compound  space group  case  functional  strain perpendicular to the (001) plane [%]
MnSrSb2  P4/nmm  +1.5% (001) biaxial strain  r²SCAN  -1.094
CoRuSi  P4/nmm  -3% (001) biaxial strain  GGA-PBEsol  2.770